r²SCAN on HSE06 geometries run on zinc-blende gallium arsenide in F-43m, defect pair of a vacant gallium site and silicon replacing gallium, charge -1, spin 1/2, about C1 symmetry, nucleus: As with 4 Ga at 2.45 to 2.47 Å, 4.09 Å from the atom with the most spin finished: ⁷⁵As nuclear quadrupole coupling constant = 9.59 MHz, spin density integrated over the atom's Voronoi cell = 0.035 electrons